According to r2SCAN with HSE06 band edges, a nitrogen atom occupying an oxygen lattice site in bixbyite dysprosium oxide (at the chemical potential limit most favorable to the defect) has a formation energy with Fermi level at valence band top (charge +3) of -2.14 eV, a formation energy with Fermi level at valence band top (charge +2) of -1.04 eV, a formation energy with Fermi level at valence band top (charge 0) of 2.08 eV and a formation energy with Fermi level at valence band top (charge -1) of 4.49 eV.